The (001) surface of LiCdBO3 in P-1 (16.5 Å film) was studied in HSE06, where its specific surface energy equals 0.30 J/m2.

The (010) surface of LuH2O2Cl in P21/m (6.9 Å film) was studied in r²SCAN+D3(BJ)+SOC (remark: doubtful: it includes the strain energy of another functional's geometry), where its specific surface energy equals 0.74 J/m2.

Within r²SCAN+rVV10, the (0001) surface of Ru2Co5 in R-3m (14.2 Å film) (remark: doubtful: it includes the strain energy of another functional's geometry) is found to have a specific surface energy of 2.84 J/m2.

A (100) slab of Cr7V in I4/mmm (film 10.0 angstroms in thickness) was studied in r²SCAN+rVV10, where its specific surface energy equals 3.86 J/m2.

A (110) slab of B4CO4 in I-4 (film 4.0 angstroms in thickness) was studied in r2SCAN, where its specific surface energy equals 0.46 J/m2.

Within PBEsol, a (11-20) slab of AgAuMgSr in R3m (film 11.7 angstroms in thickness) is found to have a specific surface energy of 0.80 J/m2.

Within AM05, a (11-20) slab of GaCuMn in P-6m2 (film 4.1 angstroms in thickness) (remark: doubtful: it includes the strain energy of another functional's geometry) is found to have a specific surface energy of 1.84 J/m2.

A (001) slab of NiTa in P4/nmm (film 11.5 angstroms in thickness) was studied in HSE06 (remark: doubtful: it includes the strain energy of another functional's geometry), where its specific surface energy equals 3.64 J/m2.

Within r2SCAN, a (11-20) slab of Y2PTe in R-3m (film 6.1 angstroms in thickness) is found to have a specific surface energy of 1.20 J/m2.

A (101) slab of Au2PtMg3 in P4/mmm (film 9.1 angstroms in thickness) was studied in BLYP (remark: doubtful: it includes the strain energy of another functional's geometry), where its specific surface energy equals 0.94 J/m2.

A (110) slab of ordered Hf0.2Zr0.8C in I4/mmm (film 7.0 angstroms in thickness) was studied in HSE06 (remark: doubtful: it includes the strain energy of another functional's geometry), where its specific surface energy equals 1.77 J/m2.

Within r2SCAN, the (010) surface of SrGaBi in Pnma (9.7 Å film) is found to have a specific surface energy of 0.65 J/m2.

A (110) slab of CuMo in P4/mmm (film 3.6 angstroms in thickness) was studied in optB86b-vdW (remark: doubtful: it includes the strain energy of another functional's geometry), where its specific surface energy equals 2.20 J/m2.

A (100) slab of AgPd2Ti2 in P4/mbm (film 11.1 angstroms in thickness) was studied in r²SCAN+D3(BJ)-ATM, where its specific surface energy equals 2.20 J/m2.

Within PBEsol+D3, a (100) slab of BaBF5 in Pmn21 (film 12.4 angstroms in thickness) (remark: doubtful: it includes the strain energy of another functional's geometry) is found to have a specific surface energy of 0.55 J/m2.

A (101) slab of Cu4Ag5 in I4/mmm (film 11.3 angstroms in thickness) was studied in r2SCAN, where its specific surface energy equals 1.23 J/m2.